First-principles data

Zn2AuAg6 (C2/m)
functional: r2SCAN meta-GGA
Fermi-level DOS projected onto Ag 4d orbitals (per eV per Ag atom): 0.035
Fermi-level DOS projected onto Au 5d orbitals (per eV per Au atom): 0.065
Fermi-level DOS projected onto Zn 3d orbitals (per eV per Zn atom): 0.005

La6GeAs2Te3 (C2/m)
functional: r2SCAN+rVV10
Fermi-level DOS projected onto Te 5s orbitals (per eV per Te atom): 0.002
Fermi-level DOS projected onto Te 5p orbitals (per eV per Te atom): 0.066

Ti2CTe (P63/mmc)
functional: r2SCAN meta-GGA
Fermi-level DOS projected onto Ti 3d orbitals (per eV per Ti atom): 0.56
Fermi-level DOS projected onto C 2p orbitals (per eV per C atom): 0.034
Fermi-level DOS projected onto Te 5s orbitals (per eV per Te atom): 0.007
Fermi-level DOS projected onto Te 5p orbitals (per eV per Te atom): 0.072

RhCo4Sc5 (P4/mmm)
functional: r2SCAN meta-GGA
Fermi-level DOS projected onto Sc 3d orbitals (per eV per Sc atom): 0.24
Fermi-level DOS projected onto Co 3d orbitals (per eV per Co atom): 0.12
Fermi-level DOS projected onto Rh 4d orbitals (per eV per Rh atom): 0.17

Al3Rh2NiTi2Hf (Amm2)
functional: r2SCAN meta-GGA
Fermi-level DOS projected onto Hf 5d orbitals (per eV per Hf atom): 0.25
Fermi-level DOS projected onto Ti 3d orbitals (per eV per Ti atom): 0.32
Fermi-level DOS projected onto Ni 3d orbitals (per eV per Ni atom): 0.23
Fermi-level DOS projected onto Rh 4d orbitals (per eV per Rh atom): 0.11
Fermi-level DOS projected onto Al 3p orbitals (per eV per Al atom): 0.16

Pu2PdNaS4 (Cmcm)
functional: r2SCAN meta-GGA
Fermi-level DOS projected onto Pd 4d orbitals (per eV per Pd atom): 0.46
Fermi-level DOS projected onto Pu 6d orbitals (per eV per Pu atom): 0.088
Fermi-level DOS projected onto Pu 5f orbitals (per eV per Pu atom): 1.97
Fermi-level DOS projected onto S 3p orbitals (per eV per S atom): 0.13

CoBiS2 (R-3m)
functional: r2SCAN meta-GGA
Fermi-level DOS projected onto Bi 6s orbitals (per eV per Bi atom): 0.034
Fermi-level DOS projected onto Bi 6p orbitals (per eV per Bi atom): 0.35
Fermi-level DOS projected onto Co 3d orbitals (per eV per Co atom): 0.066
Fermi-level DOS projected onto S 3p orbitals (per eV per S atom): 0.031

Pd2CaBa (Amm2)
functional: r2SCAN meta-GGA
Fermi-level DOS projected onto Ba 5d orbitals (per eV per Ba atom): 0.21
Fermi-level DOS projected onto Ca 3d orbitals (per eV per Ca atom): 0.10
Fermi-level DOS projected onto Pd 4d orbitals (per eV per Pd atom): 0.065

HfNiIrZn (I-4m2)
functional: r2SCAN meta-GGA
Fermi-level DOS projected onto Hf 5d orbitals (per eV per Hf atom): 0.43
Fermi-level DOS projected onto Ni 3d orbitals (per eV per Ni atom): 0.23
Fermi-level DOS projected onto Ir 5d orbitals (per eV per Ir atom): 0.17
Fermi-level DOS projected onto Zn 3d orbitals (per eV per Zn atom): 0.010

Zn5Ir6Zr (Cmmm)
functional: r2SCAN meta-GGA
Fermi-level DOS projected onto Zr 4d orbitals (per eV per Zr atom): 0.25
Fermi-level DOS projected onto Ir 5d orbitals (per eV per Ir atom): 0.48
Fermi-level DOS projected onto Zn 3d orbitals (per eV per Zn atom): 0.024

In5AgTi4 (P4/mmm)
functional: r2SCAN meta-GGA
Fermi-level DOS projected onto Ti 3d orbitals (per eV per Ti atom): 1.14
Fermi-level DOS projected onto Ag 4d orbitals (per eV per Ag atom): 0.028
Fermi-level DOS projected onto In 5s orbitals (per eV per In atom): 0.013
Fermi-level DOS projected onto In 5p orbitals (per eV per In atom): 0.15

Cr4WSc (F-43m)
functional: r2SCAN meta-GGA
Fermi-level DOS projected onto Sc 3d orbitals (per eV per Sc atom): 0.25
Fermi-level DOS projected onto W 5d orbitals (per eV per W atom): 0.31
Fermi-level DOS projected onto Cr 3d orbitals (per eV per Cr atom): 0.60